Formula & Symmetry & Theory & Remark & ΔH$_{f}$ [eV/atom] \\
\hline
Pt$_{2}$NiCu$_{3}$ & #141 & MACE-MPA-0 (machine-learned potential) & - & -0.1 \\
La$_{4}$CoCl$_{5}$ & #12 & DFT (PBEsol) & - & -1.7 \\
AuAlS$_{2}$ & #84 & DFT (PBEsol) & - & -0.7 \\
TiVNi$_{2}$SiGe$_{3}$ & #12 & DFT-LDA & doubtful: it includes the strain energy of another functional's geometry & -0.3 \\